monoclinic Ti3Nb2Ru5 (space group P2/m, No. 10) was studied in r2SCAN meta-GGA, where its formation enthalpy equals -0.61 eV per atom.
Within PET-MAD-S 1.6 (machine-learned potential), trigonal ordered Hg0.5Zn0.5S0.5Se0.5 (space group P3m1, No. 156) is found to have a formation enthalpy of -0.53 eV per atom.
Within DFT (PBEsol), orthorhombic ordered Ga0.25Al0.75Sb0.75As0.25 (space group Amm2, No. 38) is found to have a formation enthalpy of -0.15 eV per atom.
Within SevenNet-l3i5 (machine-learned potential), orthorhombic In3PSb2 (space group Pmm2, No. 25) is found to have a formation enthalpy of -0.14 eV per atom.
D019 Mg3Sn was studied in PET-OMat-S (machine-learned potential), where its formation enthalpy equals -0.11 eV per atom.
RhCuAg2 (space group Cmmm) was studied in PET-OMat-S (machine-learned potential), where its formation enthalpy equals 0.20 eV per atom.
monoclinic ordered Zr0.25Ti0.75S2 (space group Cm, No. 8) was studied in r2SCAN meta-GGA (remark: doubtful: it includes the strain energy of another functional's geometry), where its formation enthalpy equals -1.41 eV per atom.
rhombohedral Ca2PI (space group R-3m, No. 166) was studied in DFT-LDA (remark: doubtful: it includes the strain energy of another functional's geometry), where its formation enthalpy equals -1.60 eV per atom.
Within PET-MAD-S 1.6 (machine-learned potential), orthorhombic HfZr3NbC3N2 (space group Imm2, No. 44) is found to have a formation enthalpy of -1.38 eV per atom.
Within PET-MAD-S 1.6+D3(BJ) (machine-learned potential), a 2D sheet of monoclinic SnPtS4 (space group P2/m, No. 10) (1L) is found to have a formation enthalpy of -0.48 eV per atom.
orthorhombic ordered Sc0.5In0.5N (space group Pmmn, No. 59) was studied in MACE-MPA-0+D3(BJ) (machine-learned potential), where its formation enthalpy equals -0.98 eV per atom.
Mg4AsBr3Cl2 (space group P-62m) was studied in SCAN, where its formation enthalpy equals -1.54 eV per atom.
monoclinic AlInGaAs3 (space group Cc, No. 9) was studied in DFT (PBEsol), where its formation enthalpy equals -0.31 eV per atom.
triclinic Cu2ZnSnSTe3 (space group P1, No. 1) was studied in DFT (PBEsol), where its formation enthalpy equals -0.24 eV per atom.
Within DFT (PBEsol), orthorhombic Y3NbO7 (space group Cmcm, No. 63) is found to have a formation enthalpy of -3.45 eV per atom.
A 2D sheet of orthorhombic ordered W0.5Mo0.5O3 (space group Pmn21, No. 31) (1L) was studied in DFT-LDA (remark: doubtful: it includes the strain energy of another functional's geometry), where its formation enthalpy equals -2.30 eV per atom.
Within r2SCAN meta-GGA, orthorhombic AlB2N2P (space group Imm2, No. 44) (remark: doubtful: it includes the strain energy of another functional's geometry) is found to have a formation enthalpy of -0.73 eV per atom.
triclinic Sc2YInAl2N6 (space group P1, No. 1) was studied in DFT (PBEsol) (remark: doubtful: it includes the strain energy of another functional's geometry), where its formation enthalpy equals -1.35 eV per atom.
Within rev-vdW-DF2, BiSbSeS2 (space group R3m) is found to have a formation enthalpy of -0.40 eV per atom.
Within DFT (PBE), cubic ordered Na0.75Li0.25Br (space group P-43m, No. 215) is found to have a formation enthalpy of -1.60 eV per atom.
Within r2SCAN meta-GGA, TiNb2MoN4 (space group P-3m1) (remark: doubtful: it includes the strain energy of another functional's geometry) is found to have a formation enthalpy of -1.22 eV per atom.
tetragonal Ti2Nb2C3N (space group I4/mmm, No. 139) was studied in DFT (PBEsol) (remark: doubtful: it includes the strain energy of another functional's geometry), where its formation enthalpy equals -1.12 eV per atom.
trigonal Cd2ZnTe3 (space group P3m1, No. 156) was studied in PET-MAD-S 1.6+D3(BJ) (machine-learned potential), where its formation enthalpy equals -0.53 eV per atom.
K3NaTa2Nb2O12 (space group P-4m2) was studied in DFT (PBEsol) (remark: doubtful: it includes the strain energy of another functional's geometry), where its formation enthalpy equals -2.66 eV per atom.
Within MACE-MPA-0 (machine-learned potential), orthorhombic ordered Al0.5Ga0.5P0.5As0.5 (space group Pmc21, No. 26) is found to have a formation enthalpy of -0.47 eV per atom.
PdNiSi2 (space group Pmn21) was studied in DFT (PBEsol) (remark: doubtful: it includes the strain energy of another functional's geometry), where its formation enthalpy equals -0.56 eV per atom.
Within r2SCAN meta-GGA, a 2D sheet of rhombohedral SnBiSbTe4 (space group R3m, No. 160) (1L) (remark: doubtful: it includes the strain energy of another functional's geometry) is found to have a formation enthalpy of -0.21 eV per atom.
Within PET-OMAD-S (machine-learned potential), cubic B4Sb3As (space group P-43m, No. 215) is found to have a formation enthalpy of 0.30 eV per atom.
Within DFT (PBEsol), rhombohedral PbSi2N4 (space group R3m, No. 160) (remark: doubtful) is found to have a formation enthalpy of -0.24 eV per atom.
Within DFT-LDA, a 2D sheet of rhombohedral ordered ZrNCl0.5Br0.5 (space group R3m, No. 160) (1L) is found to have a formation enthalpy of -2.30 eV per atom.
Within PET-OMat-S (machine-learned potential), tetragonal Pt3Te2 (space group I4/mmm, No. 139) (remark: doubtful: it includes the strain energy of another functional's geometry) is found to have a formation enthalpy of -0.09 eV per atom.
trigonal Ga5Al3N3Sb4As (space group P3m1, No. 156) was studied in PBE+D2 (remark: doubtful: it includes the strain energy of another functional's geometry), where its formation enthalpy equals 0.01 eV per atom.